DFT results

Hf4ZrAl (P-6) by LAK (remark: doubtful: it includes the strain energy of another functional's geometry) => energy of mixing ΔE<sub>mix</sub> (reference states: Hf<sub>5</sub>Al and Zr<sub>5</sub>Al, both in space group P-62m) 4.025 meV per atom